First-principles data

Task: estimate the LAK result for Mg substituting for Si in cubic CaSiO3 perovskite in Pm-3m (1 in 8) (remark: doubtful: the cell's symmetry or starting geometry may have kept it from a lower structure).
Answer: theoretical gap between filled and empty levels 0.000 eV

Q: What does HSE06 give for the tetragonal Cu8CaAs4 (101) surface in I4/m, no. 87 (10.7-Å-thick slab)?
A: The density of states within about 0.2 eV of the Fermi level is 0.299 states/eV per atom.

Task: estimate the HSE06 result for neutral antisite Au on the Ag sublattice in tetragonal SnAg2Au in P4/mmm, no. 123 (32-atom supercell, elemental reference states) (remark: doubtful: it includes the strain energy of another functional's geometry).
Answer: formation energy 0.0 eV

Q: What does GW (G0W0@r²SCAN) give for orthorhombic Sr2BaO3 in Immm, no. 71?
A: The theoretical widest gap near the Fermi level is 4.036 eV and the theoretical gap between filled and empty levels is 4.036 eV.

Q: What does HSE06 give for monoclinic VCsCl6 in C2/m, no. 12?
A: The volume is 33 Å³/atom.

Q: What does r²SCAN give for the (110) surface of Nb5W3 in P4/mmm (11.4 Å film)?
A: The density of states within about 0.2 eV of the Fermi level is 0.899 states/eV per atom.

Task: estimate the MS-B86bl result for the (11-20) surface of ZrTiAs2 in R3m (7.3 Å film).
Answer: density of states within about 0.2 eV of the Fermi level 0.563 states/eV per atom

Task: estimate the r²SCAN result for monoclinic TiHfSe3Te in Pm, no. 6 (remark: doubtful: it includes the strain energy of another functional's geometry).
Answer: formation energy -1.3 eV/atom

Task: estimate the HSE06 result for the orthorhombic AlBiO3 (100) surface in Pnma, no. 62 (5.4-Å-thick slab).
Answer: ionization potential 6.0 eV

Task: estimate the r²SCAN+SOC result for Bi substituting for Pt in SnPtS3Se in C2/m (1 in 8).
Answer: substitution energy 1.5 eV

Q: What does HISS give for P at the N position in tetragonal CuCoFe2N in P4/mmm, no. 123 (substitution level 1/8)?
A: The net spin moment of the cell is 57.48 μB and the largest spin moment on one atom is 2.990 μB.

Q: What does r²SCAN+SOC give for the tetragonal WTi2Si2 (101) surface in P4/mbm, no. 127 (10.6-Å-thick slab)?
A: The density of states within about 0.2 eV of the Fermi level is 0.494 states/eV per atom.